ωB97M-V//r2SCAN+rVV10 with a CCSD(T) cluster correction predicts that the reaction Si-H* + SiMe3(NMe2) → Si-SiMe3* + HNMe2 (ligand exchange on a hydrogen-ended surface) on Si(100) (2×1) surface with two H per dimer, one on each dimer atom (1.18 nm² supercell) (remark: not checked against measurements) has an E_ads before reaction (negative = bound) of -0.51 eV, an overall reaction energy, from separated reactants to separated products of 0.06 eV, an energy of reaction from isolated reactants to adsorbed products, before any product desorbs of -0.27 eV and an energy cost of desorbing the gaseous product from the surface of 0.33 eV.

harmonic transition-state theory on optB88-vdW//rev-vdW-DF2 predicts that the reaction Al(MeCp)I2* → Al(MeCp)I* + I* on Al/Sc-terminated Al3Sc(111) (remark: the same calculation in rev-vdW-DF2 missed its lab check on barriers; an adsorbate has partly split) has a 300 °C reverse rate constant per site at unit coverages, log10(k/s⁻¹) of 10.8.

HSE06 on r2SCAN+rVV10 geometries gives a parallel bilayer of H-MoTe2 in AbA BcB stacking (under a vertical pressure of 8 GPa, sites lettered from the bottom, anions in capitals) (remark: not checked against measurements) a VB splitting at K (top two bands) of 186 meV and a mean on-site electrostatic potential of the top layer with respect to that of the bottom layer of -135.2 mV.

RPBE//rev-vdW-DF2 gives the reaction SiCl* + H* → HCl* + Si* on Ru/Si-terminated CsCl-type RuSi(110) (remark: not checked against measurements) a reaction energy with each species adsorbed separately of 1.60 eV.